Simulation summary

| compound | space group | case | theory | remark | surface energy [J/m2] |
|---|---|---|---|---|---|
| Sm2MoMn3Ge4(1 0 2) surface | Pm | - | r2SCAN | - | 0.97 |
| YMnCoSi2(1 0 4) surface | P4/nmm | - | r2SCAN | - | 1.66 |
| Na2CuSb | Cmcm | (310) surface | r2SCAN | perhaps lowered by a distortion | 0.49 |
| Sr2FeRuO6(-1 1 1) surface | P1 | - | r2SCAN | may be polar | 1.33 |
| CuCdNb4Br4F24(0 2 -1) surface | P-1 | - | r2SCAN+rVV10 | - | 0.15 |
| KLaAg6Sc3TaO12(2-1-11) surface | P312 | - | r2SCAN | - | 0.85 |
| HfOs | Pm-3m | (211) surface | r2SCAN | - | 3.08 |
| VNiSi(2 1 0) surface | Pnma | - | r2SCAN | - | 2.23 |
| CaCoN(0 0 1) surface | P42/mmc | - | r2SCAN | may be polar | 1.70 |
| CrB-type NiB(1 1 0) surface | - | no spin | r2SCAN | - | 2.05 |
| FeCo3Ni3B3(21-30) surface | P63mc | - | PBEsol | - | 2.90 |
| ZnBe(SeO4)2 | P-4 | (112) surface | r2SCAN | - | 0.48 |
| LiZn2InTe4 | I-42m | (102) surface | r2SCAN | - | 0.33 |
| Sc3VO6 | R-3 | (11-23) surface | r2SCAN | may be polar | 1.43 |
| wurtzite AlAs(10-13) surface | - | - | r2SCAN | - | 0.97 |
| Ni4Pd | Immm | (001) surface | r2SCAN+rVV10 | - | 2.43 |
| Fr3KPt2BiSb3 | Pm | (100) surface | r2SCAN+rVV10 | may be polar | 0.33 |
| MgMn2Ga | I4/mmm | (112) surface | r2SCAN | - | 1.10 |
| MAB phase Mn2AlB2(1 0 1) surface | - | - | r2SCAN | - | 2.12 |
| BaAl2I8(1 1 1) surface | P-4n2 | - | r2SCAN | - | 0.07 |
| Ta2Nb6Ge(2-1-13) surface | R-3 | - | r2SCAN | - | 2.24 |
| TaN(11-22) surface | P-62m | - | r2SCAN | - | 2.72 |
| Mg3SbN | Pm-3m | (310) surface | r2SCAN | - | 1.09 |
| Mg2Al2C2S | R-3m | (01-18) surface | r2SCAN+rVV10 | - | 1.40 |